Computed values

crystal  space group  system  method  remark  result
AgRh<sub>2</sub>Sc<sub>3</sub>  P4/mmm  -  r2SCAN  -  formation energy -0.82 eV atom⁻¹
Pt<sub>9</sub>VSc<sub>2</sub>  P4/mmm  neutral C at an interstitial site (C<sub>i</sub>), 24-atom supercell  TASK  doubtful  total spin moment per cell 2.238 Bohr magnetons
AgPt<sub>4</sub>La  F-43m  -  r2SCAN+rVV10  -  density of states within about 0.4 eV of the Fermi energy 0.556 states/eV per atom
Y2PdAs2  P63mc  (11-20) surface, 6.4 Å film  r2SCAN  doubtful: it includes the strain energy of another functional's geometry  surface formation energy 1.39 J m-2
InSnSb  R3m  Tl substituting for In (site 1 of 2), 1 in 8  r2SCAN  -  substitution energy E<sub>sub</sub> 0.02 eV
Ba2Pd4ZnAs3  P-4m2  Pt substituting for Pd (site 2 of 3), 1 in 16  r2SCAN  doubtful: the cells may differ in a second way, such as a distortion that only some of them made, so their differences needn't come from the stated change  density of states within about 0.4 eV of the Fermi energy 0.457 states/eV per atom
TaZrC<sub>2</sub>  P4/nmm  -  PET-MAD-S 1.6 (machine-learned potential)  -  formation energy -0.89 eV atom⁻¹
Pt<sub>5</sub>Ti (100)  Cmmm  film thickness 3.9 Å  HSE06  -  workfunction 5.26 eV
SnInAu<sub>2</sub>Cd<sub>2</sub>  P-4m2  -  PET-OMat-S (machine-learned potential)  -  cell volume per atom 24.2 Å3/atom
Cu<sub>4</sub>AgCa<sub>2</sub>As<sub>3</sub>  C222  Se replacing As (SeAs) (4-fold site), 1/9 substitution  r2SCAN  -  lattice parameter along the a axis 5.849 Å; b 5.841 Å; lattice parameter c 10.40 Å; avg. dopant–NN distance (4 neighbors) 2.642 Å; relative change in volume per atom 0.804 %
Sn<sub>2</sub>AuPd<sub>8</sub>  P-1  Ga replacing Sn (GaSn), 1/6 substitution  HSE06  doubtful: it includes the strain energy of another functional's geometry  substitution energy E<sub>sub</sub> -0.11 eV
CoCuK<sub>2</sub>H<sub>6</sub> (11-20)  P-3m1  film thickness 8.3 Å  r2SCAN  -  electron affinity (EA) 2.24 eV
ordered YAs<sub>0.5</sub>Sb<sub>0.5</sub>  -  (11-20) slab, film thickness ~8 Å, plane indexed on the ordered lattice, La replacing the outermost Y atoms  mBEEF  -  calculated E<sub>gap</sub> 0.00 eV
BaSi<sub>2</sub>  R-3m  La replacing Ba (LaBa), 1/8 substitution  mBEEF  doubtful  density of states within about 0.4 eV of the Fermi energy 0.218 states/eV per atom
GaY<sub>3</sub>Se<sub>2</sub>  Immm  -  MACE-MPA-0 (machine-learned potential)  -  cell volume per atom 24.7 Å3/atom
Al<sub>5</sub>In  P4/mmm  Ge replacing Al (GeAl) (site 1 of 3), 1/20 substitution  PBEsol  -  density of states within about 0.4 eV of the Fermi energy 0.425 states/eV per atom
CuMo (101)  P4/mmm  film thickness 8.7 Å  r2SCAN+SOC  -  workfunction 4.97 eV
NiCuZnAl  P4mm  neutral Cu-on-Zn antisite, 32-atom cell, from the pure elements  mBEEF  doubtful: it includes the strain energy of another functional's geometry  energy of formation 0.29 eV
B1 AlN  -  Pd replacing Al (PdAl), 1/27 substitution  PBEsol  -  total spin moment per cell 1 Bohr magnetons; maximum spin magnetic moment on a single atom 0.502 Bohr magnetons
marcasite-type RuN<sub>2</sub>  -  -  OFR2  -  cell volume per atom 8.9 Å3/atom
CrB-type MnB (100)  -  film thickness 8.7 Å  HSE06  -  workfunction 4.06 eV
NpLi<sub>4</sub>O<sub>5</sub>  I4/m  neutral O vacancy (VO) (next to 5 Li and 1 Np), 30-atom supercell  PBEsol  -  mean radial shift ⟨Δr⟩ of the defect's first neighbours (negative if inward) 0.208 Å; largest host-atom relaxation distance 0.281 Å
paolovite (SnPd<sub>2</sub>)  -  Bi replacing Sn (BiSn), 1/8 substitution  SevenNet-l3i5 (machine-learned potential)  -  substitution energy E<sub>sub</sub> 0.87 eV
Ga2Se2Te  I41md  Bi substituting for Te, 1 in 6  r2SCAN+D4  -  total spin moment per cell 1 Bohr magnetons; maximum spin magnetic moment on a single atom 0.359 Bohr magnetons
LaBaNO (11-20)  R3m  film thickness 9.4 Å  HSE06  -  avg. NN distance r<sub>NN</sub> 2.338 Å; slab thickness d between the centres of the outermost atoms 7.709 Å; shortest interatomic distance d<sub>min</sub> 2.158 Å
ZrNbNiP  P21/m  (010) surface, 5.3 Å film  HISS  -  calculated E<sub>gap</sub> 0.00 eV
Pd4Te  P-421c  (101) surface, 7.9 Å film  LDA  -  workfunction 4.81 eV
Sn3Si5Ge8  I-4  B substituting for Si (site 2 of 3), 1 in 10  MACE-MPA-0 (machine-learned potential)  -  substitution energy E<sub>sub</sub> 1.14 eV
ordered InP<sub>0.125</sub>As<sub>0.375</sub>Sb<sub>0.5</sub>  R3m  neutral antisite Sb on the As sublattice (SbAs) (site 2 of 3), 48-atom supercell  B1WC  doubtful: the k-mesh, or the interpolation on it, may be too coarse  calculated largest gap near E<sub>F</sub> 0.355 eV; calculated gap between the highest occupied and lowest unoccupied levels 0.355 eV
Nb<sub>2</sub>Hf<sub>2</sub>C<sub>3</sub> (001)  C2/m  film thickness 16.0 Å  r2SCAN+SOC  -  density of states within about 0.2 eV of the Fermi energy 0.444 states/eV per atom
AgW<sub>5</sub> (100)  Cmmm  film thickness 9.1 Å  mBEEF  doubtful: it includes the strain energy of another functional's geometry  surface formation energy 2.61 J m-2
RhCuF<sub>6</sub>  R-3  -  r2SCAN  -  maximum spin magnetic moment on a single atom 0.934 Bohr magnetons